When the (100) surface of TaVSi (P4/nmm) (8.8 Å film) is calculated with MS0, the theoretical bandgap energy is 0.00 eV.

When Ti2OF5 (Imm2) is calculated with HSE06, the maximum spin magnetic moment on a single atom is 0.381 μ_B.

When a slab model of the (101̄0) surface of Hf₂Co₃Ge (thickness: approx. 9 Å, indexing: ordered cell) is calculated with HSE06, the work function Φ is 3.99 eV.

We ran r²SCAN+SOC on monoclinic Y₆SiAs₂Se₃ (C2/m, #12) and found that its N(E) within ~0.4 eV of E_F is 0.275 states/eV per atom.